formula & space group & system & functional & density of states within about 0.4 eV of the Fermi level [states/eV per atom] \\
\hline
Sc2NiAl8 & P4/mmm, No. 123 & - & rev-vdW-DF2 & 0.330 \\
ε-dititanium nitride & - & Ce replacing Ti (Ce_Ti), 12.5% Ce & r²SCAN+D3(BJ)-ATM & 0.741 \\
Ti2Pd3Te8Se2 & P3m1, No. 156 & Nb replacing Ti (Nb_Ti) (next to 3 Se and 3 Te), 1 in 6 & v2-sregTM & 0.595 \\
Ca3Ir2Ga & R-3c, No. 167 & Li replacing Ga (Li_Ga), 1 in 4 & rev-vdW-DF2 & 0.490 \\
Nb5PdSe8 & Pm, No. 6 & middle pair & HISS & 0.262 \\
Fe2B3 & P6_3/mmc, No. 194 & - & DFT (LDA) & 0.396 \\
Pt2Pd3 & I4/mmm, No. 139 & Au replacing Pd (Au_Pd) (next to 8 Pd and 4 Pt), 1 in 15 & DFT-PBEsol & 1.573 \\
SrMgAlSn2 & I-4m2, No. 119 & Sb replacing Sn (Sb_Sn), 1 in 10 & DFT-PBEsol & 0.362 \\